First-principles data

According to OFR2, Sc4ZrPd5 in P4/mmm has a calculated band gap of 0.00 eV.
According to HSE06, tetragonal double perovskite Ba2HoTaO6 has a calculated gap between filled and empty levels of 5.142 eV and a largest spin moment on one atom of 3.927 μB.
At the r2SCAN level, Hf6VZn5(010) in Cmmm (13.9 Å slab) shows a net magnetic moment of 0.08 μB/atom.
According to r2SCAN+rVV10, YMn2Ga4 in I4/mmm has a volume of 16.4 Å³/atom.
According to PET-OMat-S (machine-learned potential), TiFePt2 in I4/mmm has a shear modulus (Hill average) of 97.44 GPa, a Young's modulus (Hill average) of 243.2 GPa, an elastic constant C11 of 230.5 GPa, an elastic constant C12 of 128.3 GPa, an elastic constant C13 of 107.8 GPa and an elastic constant C33 of 301.9 GPa.
According to PET-OMAD-S (machine-learned potential), Hf5NbIn2(100) in I4/mmm (4.3 Å slab) has a surface energy of 1.44 J/m2.
According to LDA, a Se substitutional on As in CrAs2 in Pnn2 (site fraction 1/24) (remark: doubtful) has a net spin moment of the cell of 0.045 μB and a largest spin moment on one atom of 2.839 μB.
According to HSE06, LuScTa2O8 in P2 (remark: doubtful: it includes the strain energy of another functional's geometry) has an energy of mixing from ScTaO4 and LuTaO4 in the P2/c structure of 6.955 meV/atom.